Calculated properties

| Compound | Space group | System | Functional | Average DOS within approximately ±0.2 eV of the Fermi level [states/eV per atom] |
|---|---|---|---|---|
| WNbSi | P-62m | in the NbMnSi lattice | r2SCAN | 0.351 |